- a-Al2O3 surface, F surface density 7.2 nm⁻², top Al atom (originally bonded to 2 O and 2 F) carrying 1 Cl (the surface has 1 F fewer), surface unit cell of 1.11 nm²: r²SCAN+rVV10 (remark: one patch of a glass that a learned potential made; the surface is metastable, as it has a lower form) Bader charge on Al 2.56 e, outward relaxation of the Al atom 0.02 Å, bond length from the Al atom to its nearest bonded surface atom 1.75 Å, residual coordination number of the Al atom to the surface 3